With r²SCAN, we obtain for an In atom (bonded to 5 O and 1 H; to 5 O without the defect; 2.06 Å from the defect) at interstitial H (charge -1; as H on metal; nearest metals In at 1.9 Å, In at 2.1 Å, In at 2.8 Å, In at 2.8 Å and Zn at 2.9 Å) in low-density amorphous structure of InGaZnO<sub>4</sub> at 4.75 grams per cubic centimetre (remark: not checked against measurements; a learned potential made the glass; the structure isn't a minimum in HSE06; usually not the lowest form at this charge; without the cell's charged background, about 0.2 eV higher per unit of positive charge; with the core hole its sign may differ) an initial-state In 1s core-level shift (CLS) from the mean In binding energy in the defect-free film of 0.06 eV and an In 1s binding energy shift in the initial-state approximation, relative to the same atom without the defect of -0.24 eV.